Simulation summary

Calculations on BaFeLa₂O₆ [R3̄] with DFT (LDA) yield a magnetization M of 0.20 μB/atom.
Calculations on MnCdAl2 [I4/mmm] with DFT (PBEsol) yield a magnetization M of 0.00 μB/atom.
With PBEsol+SOC, we obtain for CoLi₂MgN₂ [R3m] (remark: not the ground state) a magnetization M of 0.34 μB/atom.
With optPBE-vdW, we obtain for AsAu₅Ti [P4/mmm] a magnetization M of 0.10 μB/atom.
Calculations on BiMnO₄ [I4₁/amd] (↑↓↑↓ spin order) with r²SCAN0 yield a magnetization M of 0.00 μB/atom.
Calculations on Gd2TaNbO8 [P2] with HSE03 yield a magnetization M of 1.17 μB/atom.
Calculations on MoO₅P [C2/c] (pressure: 4 GPa) with DFT (r2SCAN) yield a magnetization M of 0.14 μB/atom.
With DFT (LDA), we obtain for Hf₂S₂Se₄V [P3̄m1] (uniaxial [0001] strain of +0.8%) a magnetization M of 0.12 μB/atom.
Calculations on MoAgCl6 [R-3] (+2% uniaxial strain along [1-100], other dimensions held) with HISS yield a magnetization M of 0.12 μB/atom.
With DFT (r2SCAN), we obtain for Cd₅CrNi₂O₈ [P4/mmm] a magnetization M of 0.41 μB/atom.
Calculations on Se₂Te₄V₃ [P6̄m2] with vdW-DF2 yield a magnetization M of 0.31 μB/atom.
With DFT (PBEsol), we obtain for CrMnPt4Al2 [P4mm] a magnetization M of 0.00 μB/atom.
With DFT (PBEsol), we obtain for Co₂NiPdPt₂ [P4mm] (biaxial ε_∥ = +1.5%, (001) plane) a magnetization M of 0.93 μB/atom.
With GAM, we obtain for Co2Pt2Rh3 [R3m] (on the lattice of Co2Pt2Cu3) a magnetization M of 0.78 μB/atom.
Calculations on Mo2InGaO8 [Imm2] (+1.5% shear strain between [001] and [010]) with DFT (r2SCAN) yield a magnetization M of 0.17 μB/atom.
With DFT (PBEsol), we obtain for Co₃FeMnNi₃ [Cccm] a magnetization M of 1.37 μB/atom.